First-principles data

Na2Se(111) (Fm-3m)/RuS2(100) (Pa-3) by r²SCAN+rVV10 with HSE06 band edges => valence band discontinuity ΔE_v (positive if higher in Na2Se) 0.575 eV, conduction band discontinuity ΔE_c (positive if higher in Na2Se) 1.77 eV
TaNi2(110) (I4/mmm)/WSe2(0001) (P63/mmc) interface by r²SCAN+rVV10 with HSE06 band edges (remark: this method failed a lab check: a barrier's change between two metals on one substrate) => n-type Schottky barrier 0.593 eV, p-type Schottky barrier 0.822 eV